DFT results

Within DFT-HSE06, YScIn2N4 (space group Cm) is found to have a calculated electronic band gap of 2.14 eV.
Within DFT-PBE, TiHfO<sub>4</sub> (space group I-4m2) is found to have a calculated electronic band gap of 2.21 eV. Measurements on TiHfO4 (orthorhombic, Pbcn) find an optical gap of 3.42 eV (film, annealed, indirect allowed transition, XPS Hf:Ti 0.38:0.62, optical absorption).